{"compound": "a-GaZnO (Ga:Zn = 5:1)", "system": "Ga atom (bonded to 5 O; 3.91 Å from the defect) at an O vacancy with one H 3.9 Å away (charge +1; as H on metal; the missing O was bonded to 3 Ga; the metals nearest to the vacant site are Ga at 1.8 Å, Ga at 2.1 Å, Ga at 2.4 Å, Ga at 2.9 Å and Ga at 3.2 Å)", "method": "r²SCAN", "remark": "not checked against measurements; a learned potential made the glass; without the cell's charged background, about 0.2 eV higher per unit of positive charge; with the core hole its sign may differ", "Ga 1s binding energy shift in the initial-state approximation, relative to the Ga mean in the pristine film [eV]": 0.10, "Ga 1s binding energy shift without final-state effects, relative to the same atom in the absence of the defect [eV]": 0.03}
{"compound": "a-GaZnO (Ga:Zn = 1:1)", "system": "Ga atom (bonded to 4 O; 3.49 Å from the defect) at an O vacancy holding one H (charge +1; as H on metal; the missing O was bonded to 2 Ga and 1 Zn; nearest metals Ga at 1.6 Å, Ga at 2.0 Å, Zn at 2.5 Å, Zn at 3.1 Å and Zn at 3.3 Å)", "method": "r²SCAN", "remark": "not checked against measurements; a learned potential made the glass; without the cell's charged background, about 0.2 eV higher per unit of positive charge; with the core hole its sign may differ", "Ga 1s binding energy shift in the initial-state approximation, relative to the Ga mean in the pristine film [eV]": 0.33, "Ga 1s binding energy shift without final-state effects, relative to the same atom in the absence of the defect [eV]": 0.62}